## BaAg2SiSe2Te2(100) surface (No. 5), d_slab = 7.3 Å
TASK results
ionization potential: 5.46 eV

## ordered PtSe1.5Te0.5 (No. 11), isolated sheet, 1 layer thick
rVV10 results
ionization potential: 5.26 eV

## AuBiO2(001) surface (No. 11), d_slab = 11.8 Å
HISS results
ionization potential: 5.56 eV

## MgZn3S4 (Cm), (010) surface, 5.8 Å film
SG4 results
ionization potential: 6.06 eV

## CdAlAsSe(11-20) surface (No. 160), d_slab = 4.1 Å
PBEsol+D3 results
ionization potential: 5.64 eV

## ZnBi2F12, sheet
HISS results
ionization potential: 13.01 eV

## ordered Mg0.25Cd0.75Se0.25Te0.75(11-20) surface (No. 156), d_slab = 9.0 Å
GGA-PBEsol results
ionization potential: 5.62 eV

## ordered W0.2Mo0.8S0.8Se1.2, Te_Se (site 1 of 6) in a sheet, on 1 of 12 sublattice sites
HSE results
remark: doubtful
ionization potential: 6.04 eV